Simulation summary

Formula, Case, Functional, ΔH relative to Cmce [meV per atom]
gray arsenic, "pressure: 2 GPa, input structure: R-3m", PBE+D3(BJ), -55.60